Computed values

Within transition-state theory on r²SCAN+rVV10, the reaction Si-O + H2O → Si-OH + H-O of one molecule with one Si-O bond in amorphous MgSiO3 (at one 1.55 Å bond picked for a low transition state, with the attacked Si bonded to 4 O, and the leaving O to 1 Si and 1 Mg at an angle of 151° to the bond) (remark: not checked against measurements; a learned potential made the glass; other bonds change too; the search is unsure in glasses with a metal; rough, as the saddle's unstable mode wasn't resolved; the attacked bond doesn't fully break; no tunnelling or back reaction) is found to have a log10 of the reaction rate per bond in s⁻¹ at 400 °C, in equilibrium with the gas at 1 bar of 4.9 and a log10 of the reaction rate per bond in s⁻¹ at 900 °C, in equilibrium with the gas at 1 bar of 4.8. The reaction Si-O + H2O → Si-OH + H-O of one molecule with one Si-O bond in densified non-crystalline SiO2 (at one 1.61 Å bond picked as typical, with the attacked Si bonded to 4 O, and the leaving O to 2 Si at an angle of 143° to the bond) was studied in transition-state theory on r²SCAN+rVV10 (remark: not checked against measurements; the glass is a bond-switching model; other bonds change too; no tunnelling or back reaction), where its log10 of the reaction rate per bond in s⁻¹ at 400 °C, in equilibrium with the gas at 1 bar equals -7.5 and its log10 of the reaction rate per bond in s⁻¹ at 900 °C, in equilibrium with the gas at 1 bar equals -2.2.